Simulation summary

Q: What does r2SCAN+rVV10 give for an F atom (bonded to N of the surface) of reacted F2 (split into F (on N) and F (on Hf)) on aminated m-HfO2(001) (3.8 μ-NH2 nm⁻², 3.8 μ-OH nm⁻²) (coverage 0.95 × 10¹⁴ cm⁻²) (remark: the surface is metastable, as it has a lower form; other products may be lower)?
A: The bond length F-N (to the surface) is 1.43 Å and the height above the adsorbate-free surface's top heavy atom is 1.8 Å.